According to hybrid DFT (HSE06), WS3Cl [P-1] has a calculated minimum direct energy gap of 1.53 eV.
At the r²SCAN+rVV10 level, TaAg2NaS4(001) surface [I-42m] shows a semi-local DFT ionization potential (IP) of 6.37 eV and an electron affinity (semilocal DFT) of 4.31 eV.